alpha-uranium trioxide(10-10) slab in #164, t$_{film}$ = 9.8 Å
functional: DFT (PBEsol)
conduction band minimum below the vacuum level: 5.65 eV

K$_2$NaScF$_6$, film with its surfaces parallel to the (100) planes, thickness ~12 Å, Cl replacing the outermost F atoms
functional: DFT (LDA)
conduction band minimum below the vacuum level: 3.61 eV

GeO (germanium monoxide) in #29, two-dimensional crystal, 1 layer thick
functional: HSEsol
conduction band minimum below the vacuum level: 2.28 eV

LiO2 in Pbca, (001) surface, 7.4 Å film
functional: vdW-DF3-opt1
conduction band minimum below the vacuum level: 4.72 eV

CaMgSi$_2$P$_4$(100) slab in #82, t$_{film}$ = 9.5 Å
functional: DFT (r2SCAN)
conduction band minimum below the vacuum level: 4.62 eV

YHBrI in #186, two-dimensional crystal, 1 layer thick
functional: rVV10
remark: doubtful
conduction band minimum below the vacuum level: 2.85 eV

ZnIn$_2$SnSb$_4$(100) slab in #121, t$_{film}$ = 9.6 Å
functional: DFT (LDA)
conduction band minimum below the vacuum level: 4.52 eV

Rb2CrCl4 in I4/mmm, (100) surface, 9.9 Å film
functional: hybrid DFT (HSE06)
remark: doubtful
conduction band minimum below the vacuum level: 2.92 eV